Task: estimate the r²SCAN+rVV10 result for a short-circuited Ru(0001)/ZrO2(111)/Ru(0001) capacitor with a polar Pca2_1 film (6 cation planes thick, hcp Ru strained to fit the film, abrupt single-domain model, polarization counted from cubic fluorite, polarized from bottom to top, with one O vacancy just under cation plane 2 from the bottom (by its place in the cubic fluorite), on a site that is fourfold in the bulk, one per 46 Å², neutral cell, planes counted from the interface that the polarization points away from) (remark: not checked against measurements; the defect may be spread over several sites).
Answer: defect-induced band shift relative to the Fermi level in cation plane 1 -0.04 eV, defect-induced band shift relative to the Fermi level in cation plane 2 -0.02 eV, defect-induced band shift relative to the Fermi level in cation plane 3 0.00 eV, defect-induced band shift relative to the Fermi level in cation plane 4 0.15 eV, defect-induced band shift relative to the Fermi level in cation plane 5 0.10 eV and defect-induced band shift relative to the Fermi level in cation plane 6 0.02 eV